With r2SCAN+D3(BJ)-ATM, we obtain for the point defect H(O) in cubic O3Y2 (Ia-3, No. 206) (1 in 24) a net spin magnetic moment per cell of 1 Bohr magnetons and a largest atomic spin magnetic moment of 0.057 Bohr magnetons.